{"compound": "bond scission of adsorbed CH3NH2 that gives CH2NH2* and H* on ruthenium (10-11)", "method": "RPBE//rev-vdW-DF2", "activation barrier from the adsorbed reactant [eV]": 0.79, "energy of the transition state relative to the gas-phase reactant [eV]": 0.05}